DFT results

harmonic transition-state theory on r²SCAN+rVV10//rev-vdW-DF2 predicts that CH3CH2OH* → CH3CH2O* + H* on Ru(0001) (remark: the same calculation in rev-vdW-DF2 missed its lab check on barriers) has a log10 of the forward rate constant in s⁻¹ at 200 °C of 6.9, a log10 of the forward rate constant in s⁻¹ at 300 °C of 7.9, a log10 of the forward rate constant in s⁻¹ at 400 °C of 8.6, a log10 of the site-normalized backward rate constant in s⁻¹ at unit coverages, 300 °C of 0.3 and a log10 of the reaction probability per gas-surface collision at 300 °C of -0.2.

harmonic transition-state theory on r²SCAN+rVV10//rev-vdW-DF2 gives the reaction CH3O* → CH3* + O* on Mo(110) (remark: the same calculation in rev-vdW-DF2 missed its lab check on barriers; a stray imaginary mode, so a lower structure may lie near) a log10 of the forward rate constant in s⁻¹ at 200 °C of 0.6, a log10 of the forward rate constant in s⁻¹ at 300 °C of 3.0, a log10 of the forward rate constant in s⁻¹ at 400 °C of 4.7 and a log10 of the site-normalized backward rate constant in s⁻¹ at unit coverages, 300 °C of -12.2.